Computed values

Calculations on Cr2MoAu12 in I4/m, no. 87 with MVS yield a net magnetic moment μ of 0.69 μ_B/atom. With SevenNet-l3i5 (machine-learned potential), we obtain for Tl2MnSiSe4 in I-42m a formation energy per atom of -0.47 eV/atom. Calculations on Pd4CoNi4 in I4/mmm, no. 139 with SevenNet-0 (machine-learned potential) (remark: without LO-TO splitting) yield a top zone-centre optical mode of 223 cm^-1. With PET-OMat-S (machine-learned potential), we obtain for Fe3Pd3Mn2 in Pmmm, no. 47 (under biaxial strain of +1.6% in the (001) plane) (remark: not the ground state) an energy relative to the unstrained structure of 4.547 meV/atom and a half-trace of the in-plane stress tensor (compression negative) of 3.090 GPa.